First-principles data

At the HSE06 level, a (100)-oriented surface of Hf5N4 in I4/m (7.1 Å film) shows a DOS within ~0.2 eV of E_F of 0.420 states/eV per atom.
At the HISS level, a (001)-oriented surface of PtCuZn3 in C2/c (6.5 Å film) (remark: doubtful: it includes the strain energy of another functional's geometry) shows a surface energy per unit area of 1.1 J/m².
According to PBEsol, a (110)-oriented surface of Mg4Ag5Bi in P4/mmm (7.1 Å film) has a work function of 4.1 eV.
At the PBEsol level, In4GaAsSb4 in I-4m2 shows a G_H of 22.66 GPa, a polycrystalline Young's modulus (Hill) of 58.45 GPa, an elastic tensor component C11 of 80.74 GPa, an elastic tensor component C12 of 22.53 GPa, an elastic tensor component C13 of 36.12 GPa and an elastic tensor component C33 of 66.10 GPa.
At the PET-OMat-S (machine-learned potential) level, a (11-20)-oriented surface of NiAl6 in R-3 (11.0 Å film) shows a surface energy per unit area of 0.9 J/m².
According to LDA, Mn_Li (12-fold site) in Li8PtO6 in R-3 (6.25% Mn) has a total magnetization of the cell of 3.999 μ_B and a maximum atom-resolved spin moment of 3.381 μ_B.
According to HSEsol, a (11-20)-oriented surface of Cd2Zn3S3Se2 in R3m (8.0 Å film) has a calculated smallest direct gap of 2.695 eV.
According to r2SCAN, Ba4Mo2S5O3 in C2/m has a cell volume per atom of 21 Å³/atom.
According to PBEsol, a (001)-oriented surface of Hf5TaRu6 in Immm (6.8 Å film) has a work function of 4.4 eV.
According to PET-OMat-S (machine-learned potential), Cd5STeSe3 in Pm has an aggregate shear-wave velocity V_S of 1.708 km s⁻¹ and a Debye characteristic temperature from elastic data of 183.1 K.
According to LDA, the (100) surface of Hf2CoAu in P21/m (10.0 Å film) has a DOS within ~0.2 eV of E_F of 0.903 states/eV per atom.
According to optPBE-vdW, La2Ni3Ga2 in P21/m has a DOS within ~0.4 eV of E_F of 0.682 states/eV per atom.
At the HSE06 level, Fe substituting for Co (site 2 of 3) in Co3NiSi2 in Pmn21 (1 in 12) (remark: doubtful: it includes the strain energy of another functional's geometry) shows a ΔE_sub of 0.2 eV.
At the r2SCAN level, a (10-10)-oriented surface of Sc3Cu4Si2 in P-62m (16.4 Å film) shows a DOS within ~0.2 eV of E_F of 0.493 states/eV per atom.
At the HSE06 level, a (010)-oriented surface of PbCd3Se2Te2 in Amm2 (15.1 Å film) shows a calculated E_g of 2.0 eV.
At the r2SCAN level, Zn substituting for Ag (site 2 of 5) in Ag5CuSn2 in Fmm2 (1 in 20) shows a length of lattice vector a of 9.343 Å, a lattice parameter b of 11.93 Å, a c lattice constant of 10.36 Å, an average nearest-neighbor distance at the 12-coordinate dopant site of 2.950 Å and a change in cell volume per atom of -0.269 %.
According to r2SCAN, the (110) surface of HfIrCoAl in F-43m (6.5 Å film) (remark: doubtful: it includes the strain energy of another functional's geometry) has a surface energy per unit area of 2.3 J/m².
At the r2SCAN level, a (100)-oriented surface of SrPd2Si2 in I4/mmm (4.3 Å film) shows a work function of 3.5 eV.
At the r2SCAN level, Cu_i^{×} in RbK3Cd2Sn2 in Pm (32-atom cell) shows a maximum host-atom displacement of 0.317 Å.
At the vdW-DF3-opt2 level, a (001)-oriented surface of Ca2W2N5 in C2/m (22.8 Å film) shows a calculated E_g of 0.0 eV.
At the PBEsol level, a (110)-oriented surface of Cs3H2F in I4/mmm (12.2 Å film) shows an EA of 0.7 eV.
At the HSE06 level, a (010)-oriented surface of WAlO4 in Cmmm (10.0 Å film) shows a DOS within ~0.2 eV of E_F of 0.158 states/eV per atom.
At the PBEsol level, a (11-20)-oriented surface of Mg2Pb3S3Se2 in R-3m (6.0 Å film) shows a surface energy per unit area of 0.6 J/m².
At the r2SCAN level, Se substituting for O in cubic Y2O3 in Ia-3 (1 in 24) shows a calculated largest spacing between adjacent energy levels near the Fermi level of 3.620 eV and a calculated energy gap between occupied and unoccupied states of 3.620 eV. As measured, undoped Y2O3 (Ia-3) has a band gap of 5.5 eV.